DFT results

Hg2Co2O2(SO4)2·H2O (Pbcm) by r2SCAN+U -> Bader partial charge averaged over Hg sites 1.09 e, Bader partial charge averaged over Co sites 1.49 e, Bader partial charge averaged over H sites 0.66 e, Bader partial charge averaged over S sites 4.10 e, Bader partial charge averaged over O sites -1.33 e
AlMnF5 (Immm, #71) by r2SCAN+U -> Bader partial charge averaged over Mn sites 1.69 e, Bader partial charge averaged over Al sites 2.65 e, Bader partial charge averaged over F sites -0.87 e